Simulation summary

NbCuO3 (space group No. 167), ε_[11-20] = -1%, uniaxial by DFT (PBE) → mean transverse strain 0.415 %
Al3NiNd (space group No. 221) by DFT (PBE) → volume 18.2 Å³ per atom
Ni3CoSi4 (space group No. 6), at 12 gigapascals by DFT (PBE) → volume 11.4 Å³ per atom
Sr2TiPbO6 (space group I4/m) by DFT (PBE) → energy of formation -2.38 eV per atom
layered lithium cobalt oxide (space group No. 166), +2% (0001) biaxial strain by DFT (PBE) → lowest optical phonon at the zone centre (negative if imaginary) 203.3 cm⁻¹
InGaNAs (space group R3m) by revPBE → theoretical band gap 0.00 eV
Ca2CuO2Cl2 (space group I4/mmm) by PBE+D3(BJ) → density of states within about 0.2 eV of the Fermi level 0.126 states/eV per atom
Mo2SeS3, 2D sheet, εxx = +2.4%, other strain components zero, x ∥ shortest lattice vector by GLLB-SC → mean electron mass 0.44 electron masses